{"compound": "tetragonal Sr₂PtH₄", "space_group": "I4/mmm", "system": "under biaxial strain of +2% in the (001) plane, other dimensions fixed", "method": "DFT-HSE06", "calculated band gap [eV]": 1.41}
{"compound": "trigonal Ga₃InN₃As", "space_group": "P3m1", "method": "BLYP", "calculated band gap [eV]": 0.00}
{"compound": "trigonal In₄Al₂P₃Sb₃", "space_group": "P3m1", "system": "uniaxially strained by -0.8% along [112̄0]", "method": "sX-LDA", "calculated band gap [eV]": 0.00}
{"compound": "orthorhombic TaNbRu", "space_group": "Fmm2", "method": "DFT-HSE06", "calculated band gap [eV]": 0.00}
{"compound": "rhombohedral CsLi₂As", "space_group": "R3̄m", "method": "r2SCANh", "calculated band gap [eV]": 1.36}
{"compound": "rhombohedral Sn₃AsO₄F₃", "space_group": "R3", "system": "keeping the Sn₃PO₄F₃ lattice", "method": "B1WC", "calculated band gap [eV]": 4.52}
{"compound": "tetragonal Ba₂MgS₂Br₂", "space_group": "I4/mmm", "method": "r2SCAN+D3(BJ)", "calculated band gap [eV]": 2.94}
{"compound": "orthorhombic Zr₂TaNbGe₂", "space_group": "Immm", "system": "(001)-plane biaxial strain: -1.5%", "method": "DFT-r2SCAN", "calculated band gap [eV]": 0.00}
{"compound": "rhombohedral Cd₂Pb₂SnS₅", "space_group": "R3m", "method": "HISS", "calculated band gap [eV]": 1.36}
{"compound": "orthorhombic In₃Ga₂AlSb₆", "space_group": "Pmm2", "method": "DFT-PBEsol", "calculated band gap [eV]": 0.00}
{"compound": "orthorhombic Cs₄Ag₂PAs", "space_group": "Amm2", "method": "r2SCAN+D4", "calculated band gap [eV]": 1.26}
{"compound": "tetragonal Rb₂KTeH", "space_group": "P4/mmm", "system": "uniaxially strained by +2% along [100]", "method": "DFT-HSE06", "calculated band gap [eV]": 3.19}
{"compound": "rhombohedral Y₂Ga₂AlN₅", "space_group": "R3m", "method": "r2SCAN+D3(BJ)", "calculated band gap [eV]": 1.89}
{"compound": "rhombohedral ordered Mg₀.₇₅Zn₀.₂₅Ge₂", "space_group": "R3̄m", "method": "HISS", "calculated band gap [eV]": 0.00}
{"compound": "tetragonal KGaSnS₄", "space_group": "I4̄", "method": "DD-RSH-CAM", "calculated band gap [eV]": 4.40, "lab value": "KGaSnS4 (cubic, Pa-3): band gap = 2.1 eV"}
{"compound": "InNbO4", "space_group": "F-43m", "system": "on the lattice of YNbO4", "method": "DD-RSH-CAM", "calculated band gap [eV]": 8.49}
{"compound": "orthorhombic PtGe₂ (platinum digermanide)", "space_group": "Pnnm", "method": "r2SCAN+D3(BJ)+SOC", "calculated band gap [eV]": 0.00, "lab value": "band gap = 0 eV (metallic, no gap)"}
{"compound": "tetragonal FeNi₂HgN", "space_group": "P4/mmm", "system": "keeping the FeNi₂ZnN lattice", "method": "DFT-PBEsol", "calculated band gap [eV]": 0.00}
{"compound": "tetragonal ordered Fe₃Sn₀.₅Ge₀.₅", "space_group": "P4/mmm", "method": "HISS", "calculated band gap [eV]": 0.00}
{"compound": "monoclinic ordered Si₀.₅Ge₀.₅", "space_group": "P2₁", "method": "TASK", "calculated band gap [eV]": 1.44, "lab value": "Si0.5Ge0.5 (alloy, amorphous): optical gap = 1.43 eV (film, hydrogenated a-Si,Ge:H, about 50 at.% Ge, magnetron sputtered, Tauc plot)"}
{"compound": "rhombohedral In₄Al₃As₂Sb₅", "space_group": "R3m", "system": "uniaxially strained by +2% along [0001]", "method": "HISS", "calculated band gap [eV]": 0.39}
{"compound": "monoclinic Ag₂VPO₆", "space_group": "C2/m", "system": "(010)-plane biaxial strain: -1%", "method": "DFT-r2SCAN", "calculated band gap [eV]": 1.92}
{"compound": "trigonal LuInW₂O₈", "space_group": "P3̄m1", "method": "DFT-PBEsol", "calculated band gap [eV]": 3.71}
{"compound": "cubic NbTiMo₂", "space_group": "F4̄3m", "system": "keeping the NbWMo₂ lattice", "method": "LAK", "calculated band gap [eV]": 0.00}
{"compound": "tetragonal TiSi₂C₃", "space_group": "I4̄m2", "system": "+1.5% strain along the [001] axis, no transverse cell relaxation", "method": "DFT-PBEsol", "calculated band gap [eV]": 0.75}
{"compound": "triclinic Cs₂Ga₂Br₅Cl", "space_group": "P1", "method": "DFT-HSE06", "calculated band gap [eV]": 4.23}
{"compound": "CsCu2BiCl6", "space_group": "R-3", "method": "DFT (LDA)", "calculated band gap [eV]": 1.97}
{"compound": "GaBP2", "space_group": "R3m", "system": "+1% biaxial strain in the (0001) plane", "method": "optPBE-vdW", "calculated band gap [eV]": 0.75}
{"compound": "hexagonal TaTiN₂", "space_group": "P6̄2m", "method": "DFT-HSE06", "calculated band gap [eV]": 0.00}
{"compound": "tetragonal YAu₂Si₂", "space_group": "I4/mmm", "method": "HSEsol", "calculated band gap [eV]": 0.00}
{"compound": "tetragonal In₃O₄I", "space_group": "P4/mmm", "method": "DFT-PBEsol", "calculated band gap [eV]": 0.00}
{"compound": "Ti2MnB6", "space_group": "R-3m", "method": "SCAN", "calculated band gap [eV]": 0.00}